First-principles data

Crystal  Space group  System  experimental value  Functional  Remark  Result
half-Heusler NiMnSb  F4̄3m, cubic  -  band gap 0 eV (C1_b half-Heusler, metallic, no gap)  r²SCAN+rVV10  -  calculated band gap 0.0 eV
Cu3AsP2Cl2  Fmm2  at 6 GPa  -  PBE  -  maximum first-shell As–neighbour separation r_max 2.295 Å; change in cell volume -10.22 %
Al₃InP₄  P4̄3m, cubic  +1% biaxial strain parallel to (001), zero out-of-plane strain  -  PBE+D3  -  calculated direct gap Eg,dir 1.778 eV
ScGaN₂  Pna2₁, orthorhombic  -  -  PBE  doubtful: it includes the strain energy of another functional's geometry  E − E(R3̄m) -46.63 meV/atom
CdZnO₂  P3m1, trigonal  -  -  SevenNet-0 (machine-learned potential)  without LO-TO splitting  highest-frequency Γ mode without LO–TO splitting 505 cm^-1
Zr₂Co₂PSb  R3m, rhombohedral  at 3 gigapascals  -  PBE  -  volume per atom 17 Å^3/atom
Nb3AsP2  Cm  +2% biaxial strain in the (010) plane  -  r2SCAN  -  volume per atom 17 Å^3/atom
Pt₂CdCoO₄  P2/m, monoclinic  -  -  PBEsol  -  ΔEf -0.7 eV atom⁻¹